Computed values

CaMg₂Y₃ [P4/mmm] by r²SCAN => lattice constant a 3.794 Å, lattice constant c 12.96 Å, density 3.162 g/cm³, mean distance to the nearest neighbour 3.362 Å, shortest distance between two atoms 3.275 Å
MnGaGe [P4/nmm] by HSE12 => density of states within about 0.4 eV of the Fermi level 0.221 states/eV per atom, spin polarisation near the Fermi level 1.62 %, largest spin moment on one atom 4.119 μB [expt.: ordered moment = 1.66 μB (Cu2Sb type, for Mn, M(I) site)]
MoRh₂Zn(110) surface [P4/mmm], d_slab = 7.9 Å by LDA (remark: doubtful: it includes the strain energy of another functional's geometry) => surface energy 2.71 J/m²
Sn₃Ge₂SiN₈ [R3m] by r²SCAN => lattice constant a 6.060 Å, lattice constant c 14.82 Å
CoRu₃Ni₃ [Imm2] by GGA-PBEsol => net magnetic moment 0.29 μB per atom
CoNi4Si10 [C2/m], Ge substituting for Si (site 1 of 5), 1 in 30 by GGA-PBEsol => substitution energy 0.54 eV
Cu₂Fe₃Al₃ [Immm] by r²SCAN (remark: doubtful: it relaxed to a cell whose proportions differ from the given one's by over 8%) => net magnetic moment 0.29 μB per atom
V₃Cr₂Al₂ [R3̄m] by GGA-PBEsol => bulk modulus 165 GPa
YAg₇Al₅ [C2], neutral silver-on-aluminum antisite (site 3 of 3), 26-atom simulation cell by r²SCAN => mean outward shift of the defect site's first shell of neighbours 0.035 Å, largest shift of a host atom 0.142 Å
Ba₃FeSb₂O₆(101̄0) surface [P3̄m1], d_slab = 5.0 Å by vdW-DF (remark: not the ground state) => net magnetic moment 0.30 μB per atom
ilmenite-type ZnSnO3 [R-3], Co substituting for Zn, 7.14% Co by r²SCAN => net spin moment of the cell 3 μB, largest spin moment on one atom 2.633 μB
Sr₂Ir₃PtGa₄ [P4̄m2] by BLYP => density of states within about 0.4 eV of the Fermi level 0.381 states/eV per atom
YCo₃NiSn₆ [Cm] by GGA-PBEsol => volume 18.5 Å³ per atom
Nb₂MoGa₂ [P4/mbm] by GGA-PBEsol => volume 15.8 Å³ per atom
IrPt4Ni7 [P-3m1], Pd substituting for Ni (site 1 of 4), 3.57% Pd by GGA-PBEsol => density of states within about 0.4 eV of the Fermi level 1.464 states/eV per atom, spin polarisation near the Fermi level -42.33 %, net spin moment of the cell 19.82 μB, largest spin moment on one atom 0.803 μB
1T-tin(IV) sulfide, manganese substituting for tin, on 1 of 9 sublattice sites by r2SCAN+rVV10 => lattice constant a 3.631 Å, lattice constant c 5.954 Å, mean distance from the doped site to its 6 nearest neighbours 2.402 Å, change in volume per atom -1.779 %